crystal, space group, case, theory, remark, result
ordered TiTe0.25S0.75, #187, under +3% shear between [1-100] and [11-20], DFT (PBE), -, DOS within ~0.2 eV of E_F 0.617 states/eV per atom; total energy per atom referenced to zero strain 2.656 meV per atom; shear stress σ_s 1.760 GPa
W5Ta3, #47, -, DFT (LDA), -, "DOS within ~0.2 eV of E_F 0.507 states/eV per atom; G_H 119.2 GPa; Young's modulus (Voigt–Reuss–Hill average) 315.5 GPa; isotropic Poisson ratio (VRH) 0.323; polycrystalline longitudinal sound velocity 4.902 km s⁻¹; speed of sound (shear waves, polycrystal) 2.505 km s⁻¹"
PbYPS, #123, "-4.5% (001) biaxial strain, out-of-plane dimension fixed", r2SCAN+rVV10, doubtful, DOS within ~0.2 eV of E_F 0.052 states/eV per atom
NiPdSi2, #26, -0.8% strain applied along the [100] axis, DFT (PBE), -, DOS within ~0.2 eV of E_F 0.281 states/eV per atom
Ta2WCN2, Amm2, -3% uniaxial strain along [010], DFT (PBE), -, DOS within ~0.2 eV of E_F 0.138 states/eV per atom; total energy per atom referenced to zero strain 14.66 meV per atom; applied uniaxial stress (σ > 0 for tension) -13.61 GPa
SnNbPb2O6, #99, -, LDA (VWN), -, DOS within ~0.2 eV of E_F 0.136 states/eV per atom
AlInPSb, #160, -, RPBE+D3, -, DOS within ~0.2 eV of E_F 0.063 states/eV per atom
CdMnO2, R-3m, -, DFT (PBEsol), doubtful, DOS within ~0.2 eV of E_F 0.166 states/eV per atom; spin polarization near the Fermi level 84.65 %
NiNbSi, #216, -, DFT (PBEsol), -, DOS within ~0.2 eV of E_F 0.935 states/eV per atom; avg. Fermi velocity v_F 3.120 10⁵ m/s
PbZnCu2O4, #164, -, PBE+U, -, DOS within ~0.2 eV of E_F 0.858 states/eV per atom; maximum atom-resolved spin moment 0.000 μB
Ni2Al3, #166, +1% strain applied along the [0001] axis, DFT (PBE), -, DOS within ~0.2 eV of E_F 0.641 states/eV per atom; total energy per atom referenced to zero strain 0.781 meV per atom; applied uniaxial stress (σ > 0 for tension) 1.402 GPa
CdAgCu, Imma, -2% biaxial strain in the (010) plane, AM05, -, DOS within ~0.2 eV of E_F 0.324 states/eV per atom